DFT results

- tetragonal ScZrN2 (space group No. 123): DFT (r2SCAN) formation energy -2.15 eV per atom
- MgGa2SSe3 (space group P1), -1% uniaxial strain along [001]: DFT (PBEsol) cell volume per atom 24.2 Å³ per atom
- rhombohedral Mg4Rh2CoAu (space group No. 166): SevenNet-0 (machine-learned potential) C44 20.29 GPa, Poisson's ratio (Voigt–Reuss–Hill average) 0.378, polycrystalline P-wave velocity 4.112 km/s, polycrystalline shear wave velocity 1.821 km/s, θD from elastic constants 245.7 K
- Mn2NiSn3 (space group Cmmm): DFT (r2SCAN) average DOS within approximately ±0.2 eV of the Fermi level 0.655 states/eV per atom, DOS spin polarization near EF -22.91 %, arithmetic mean of the Voigt and Reuss shear moduli 34.31 GPa, Young's modulus E in the Hill approximation 86.63 GPa, highest spin magnetic moment among all atomic sites 3.677 Bohr magnetons, Poisson's ratio (Voigt–Reuss–Hill average) 0.262